DFT results

compound  space group  method  result
CsRb2AuO2  Pnma  r²SCAN+rVV10  avg. Bader charge (Cs) 0.79 e; avg. Bader charge (Rb) 0.79 e; avg. Bader charge (Au) 0.06 e; avg. Bader charge (O) -1.22 e
hexagonal Pr4NS3Cl3  P63mc  r²SCAN  bulk modulus K 62 GPa
orthorhombic AuSb2As  Pmm2  r²SCAN  ratio of absorption cross-section to particle volume for a small sphere suspended in water at wavelengths of 400 to 700 nm 7.0 μm²/μm³; ratio of absorption cross-section to particle volume for a small sphere suspended in water at wavelengths of 700 to 1350 nm 2.5 μm²/μm³
La6Fe  Pnma  r²SCAN  volume per atom 35.2 A^3/atom
monoclinic C6H10GdN3O11P2  C2/c  r²SCAN+rVV10  d_NN(Gd–O) 2.29 angstrom
orthorhombic Zr3P  Pnma  r²SCAN  average Bader volume per Zr atom 19.0 Å^3; average Bader volume per P atom 22.8 Å^3
trigonal MgHgNiF6  P-31c  r²SCAN+U  volume per atom 12.8 A^3/atom
orthorhombic KLuMnS3  Cmcm  r²SCAN shifted to the HSE06 gap  a-axis refractive index at 589 nm 2.34; refractive index for 589 nm light polarised parallel to the b-axis 2.12; n (E ∥ c, λ = 589 nm) 2.37
Cs2Tl2CdF6  C2/m  r²SCAN  electron effective mass at 16° from the normal to the bc plane 0.60 m_e; conduction-band effective mass along b 0.88 m_e; electron effective mass at 16° from the c axis 1.4 m_e
triclinic C14H30N2O14  P-1  HSE  theoretical smallest direct gap 6.27 eV; theoretical band gap with SOC 6.23 eV
tetragonal SrCuAlSi2  I-4m2  r²SCAN  avg. Bader charge (Sr) 1.34 e; avg. Bader charge (Cu) -0.25 e; avg. Bader charge (Al) 1.74 e; avg. Bader charge (Si) -1.41 e
hexagonal CaCu3Ga2  P6/mmm  r²SCAN  d_NN(Cu–Ga) 2.51 angstrom; d_NN(Ca–Ga) 3.04 angstrom